Calculated properties

compound; case; functional; remark; result
a-In-Ga-O (cation ratio In:Ga = 3:1); "O atom (neighbours Ga at 1.91 Å (which has 5 O), Ga at 1.93 Å (5 O), In at 2.13 Å (5 O); 3.03 Å from the defect) at an O vacancy (charge 0; the missing O was bonded to 1 In and 2 Ga; nearest metals Ga at 2.0 Å, In at 2.0 Å, Ga at 2.7 Å, Ga at 3.2 Å and In at 3.5 Å), 1 eV broadening, energy scale calibrated to ZnO's measured peak"; r2SCAN with a full core hole; "such values missed their lab check; a learned potential made the glass"; "photon energy at which the O K-edge absorption cross section first reaches 0.25 Mb 531.90 eV; spectral centroid E_c of the oxygen K-edge absorption in the range 528 to 548 eV 538.95 eV; photon energy of the 1st of 3 absorption maxima at the oxygen K edge 533.9 eV; O K-edge photoabsorption peak location (no. 2 of 3) 541.0 eV; E_peak (O K-edge absorption, peak 3 of 3) 546.3 eV"
β-Si3N4; defect pair of a substitutional magnesium impurity at the silicon site and a substitutional hafnium impurity at the silicon site, charge -1, C1 but nearly Cs symmetry, local vibrational mode: the 2nd highest of 2, mostly of atoms other than the defect's Mg; DFT-r2SCAN; -; harmonic vibrational frequency 1199 cm⁻¹
non-crystalline InGaZnO4 formed by cooling at 270 kelvin per picosecond; "Ga atom (bonded to 4 O; 2.78 Å from the defect) at interstitial H (charge -1; as H on metal; nearest metals Ga at 1.6 Å, Ga at 2.2 Å, In at 2.2 Å, Ga at 2.8 Å and Zn at 3.0 Å)"; LAK on r2SCAN geometries; "such values missed their lab check; a learned potential made the glass; usually not the lowest form at this charge; the sign means little, as η is near 1"; ⁷¹Ga quadrupole coupling C_Q (eQV_zz/h) -14.1 MHz
monoclinic HfO2; silver in an interstitial position, net spin 0 μB at charge +1 and 1 μB at charge 0; DFT-r2SCAN; "one charge is never the lowest (negative U); the host also self-traps holes; such values missed their lab check"; emission FWHM at 0 K for hole capture in charge state 0 0.50 eV
amorphous SiBCN with 8% H (modelled as Si28B24N54C8H10); one CH4 molecule, at one cell's bottleneck, in a ring of 8 Si, 3 B and 11 N atoms, centred 1.61 Å from the nearest atom of the undisturbed glass, closest contact H to H 1.89 Å; transition-state theory on r2SCAN+rVV10; "not checked against measurements; the glass is a bond-switching model; may hold only below about 10^5 Pa; for the intact gas, which may also react with the glass; uncertain by an order of magnitude or more; a real film may be far more permeable"; base-10 logarithm of the gas permeability of that cell in mol/(m·s·Pa) at 25 °C in the dilute limit -50.8
Al-rich antiphase boundary on (1 1 1) with displacement vector 1/2[1 0 0] in fluorite PtAl2; -; DFT-r2SCAN; not checked against measurements; APB energy, Al-rich limit (μ_Al of elemental Al) 0.637 J/m²
lutetium-doped tetragonal ZrO2 (space group P42/nmc) with Lu on 6.25% of its cation sites and compensating vacancies on 1.56% of its O sites; clamped to the polar phase's (111) plane at -2% biaxial strain, in its own lowest orientation, one quasi-random Zr30Lu2O63 cell; r2SCAN+rVV10; -; "volume per cation 33.36 Å^3; σ_in-plane, mean (+ tensile, − compressive) -3.2 GPa"
low-cristobalite SiO2 (101) facet terminated by single silanols at 4.9/nm²; "O atom (in C2F3O2; bonded to C; accepting an H bond from O) of the adsorbed product of the step OH* + CF3COOH → O2CCF3* + H2O, coverage 0.61 per nm²"; r2SCAN on r2SCAN+rVV10 geometries; the product may have lower forms; "ground-state q_Bader(O) -1.16 e; final-state partial charge on O from Bader analysis, including the charge of the core hole -0.65 e; extra electrons in the adsorbate's Bader volumes with the core hole relative to the ground state (overestimate of charge transfer) 0.12"
the reaction N(CH3)2* + H2O* → HN(CH3)2* + OH* on W(110); -; RPBE//rev-vdW-DF2; not checked against measurements; energy of reaction with all species adsorbed separately -0.58 eV
α-AlF3(01-12) with one added AlF3 unit; ligand transfer F* + SiHCl(CH3)2 → Cl* + SiHF(CH3)2, which hands Cl to the added Al atom (originally bonded to 5 F), 1.92 nm² cell; rev-vdW-DF2//r2SCAN+rVV10; not checked against measurements; "adsorption energy E_ads prior to reaction, with negative values for exothermic adsorption -0.94 eV; ΔE_r from isolated reactants to desorbed products 0.15 eV; energy of the adsorbed product state with respect to the separated reactants -0.03 eV; E_des(product) 0.18 eV; energy of the separated products relative to the separated reactants, in the most stable surface configuration found -0.05 eV"
initially clean Si(111)-(2×2) adatom–rest-atom surface after adsorption of 10.4 H atoms per nm²; reaction 1/2 H2(g) → H(surface), 1.53 nm² cell; rev-vdW-DF2//r2SCAN+rVV10; "r2SCAN+rVV10 missed its lab check on metals; a rebuilt layer, which a real surface needn't reach"; "integral reaction energy at this coverage, averaged from zero coverage -0.70 eV; ΔE_r averaged over the coverage interval starting at 7.8 nm⁻² and ending at this coverage -0.34 eV"
gas-phase reaction Al(allyl)Me2 → AlMe2 + allyl; -; a collision-limit estimate on CCSD(T)//PBE0-D3(BJ); "not checked against measurements; the program warned about an electronic state"; "upper-limit estimate of log10(k_∞ / s⁻¹) at T = 200 °C -12.9; upper-limit estimate of log10(k_∞ / s⁻¹) at T = 300 °C -7.4; upper-limit estimate of log10(k_∞ / s⁻¹) at T = 400 °C -3.5"